{"formula": "Co6AsP", "sg": "No. 5", "case": "-1.5% biaxial strain in (010), no Poisson relaxation", "xc": "DFT (PBEsol)", "average DOS within approximately ±0.4 eV of the Fermi level [states/eV per atom]": 1.095, "spin polarization around the Fermi energy [%]": -47.29, "maximum spin magnetic moment on a single atom [Bohr magnetons]": 1.288, "strain-induced change in total energy [meV per atom]": 7.954, "average in-plane stress (tensile positive) [GPa]": -8.104}
{"formula": "Pb2BiTaO6", "sg": "No. 123", "xc": "DFT (PBE)", "ρ [g/cm³]": 9.509, "average nearest-neighbour interatomic distance [Å]": 2.242, "unit-cell parameter a [Å]": 4.278, "c lattice constant [Å]": 8.590, "mean distance between the lead site and the 12 closest atoms [Å]": 3.035}